Compound; Symmetry; Theory; Remark; Theoretical Eg,dir − Eg (G0W0, no excitonic effects) [eV]
Br4 K1 O1 Ta1; C2; G0W0@r2SCAN; -; 0.00
SrCaSn; Pnma; G0W0@r2SCAN; -; 0.00
β-LiGaO2; -; G0W0@r2SCAN; -; 0.00
Ba1 Ga1 Nd1 O4; I4mm; G0W0@r2SCAN; 4f levels left out; 0.22
Mg2CdZnSe4; I-42m; G0W0@r2SCAN; -; 0.00
Ga2 O7 Sb2 Sr1; R32; G0W0@r2SCAN; -; 0.13
CdTa2O6; Pbcn; G0W0@r2SCAN; -; 0.00
Li2TeO4; P21/c; G0W0@r2SCAN; -; 0.16